Simulation summary

optB86b-vdW run on CdCl2 (top)/SnSe2 (bottom) bilayer with antiparallel alignment and AbC AcB stacking, registry given bottom first, anions in caps, strained to a shared lattice constant a (remark: not checked against measurements; sensitive to the choice of valence shells) finished: interlayer distance between facing atomic planes = 3.078 Å
r2SCAN+rVV10 run on bilayer of H-WSTe (S-W-Te from the bottom) in AbA CaC stacking, stacking order: bottom → top, anions: uppercase (remark: rough, as the gap is nearly or fully closed) finished: interlayer distance between facing atomic planes = 3.400 Å, interlayer shear mode of rigid layers = 12.0 cm^-1, LB mode frequency (rigid-layer approximation) = 24.7 cm^-1
r2SCAN+rVV10 run on an antiparallel bilayer of boron phosphide in Ab Cb stacking, sites lettered from the bottom, anions in capitals finished: interlayer distance between facing atomic planes = 3.694 Å, interlayer shear mode of rigid layers = 33.4 cm^-1, LB mode frequency (rigid-layer approximation) = 68.6 cm^-1
r2SCAN+rVV10 run on an antiparallel bilayer of CdCl2 on ZrSe2 in AbC AcB stacking, sites lettered from the bottom, anions in capitals, strained to a common lattice (remark: not checked against measurements) finished: interlayer distance between facing atomic planes = 3.077 Å, ΔV (top vacuum − bottom vacuum) = 53.8 mV, interlayer shear mode of rigid layers = 16.1 cm^-1, LB mode frequency (rigid-layer approximation) = 31.6 cm^-1, areal density of electrons transferred from the bottom to the top layer = -1.40 ×10¹² cm⁻²